Calculated properties

formula, case, functional, remark, "shortest distance between Ga atoms on opposite sides of the vacancy, charge state +3 [Å]"
missing N atom near the interface of a SiO2 film on GaN(1-100), "1.8 Å deep in GaN, measured from interface 2, 4-fold coordinated by Ga", hybrid DFT (HSE06), one site in one model; the defect moves or rebonds away from this site; a charge may be bound only by the small cell, 3.10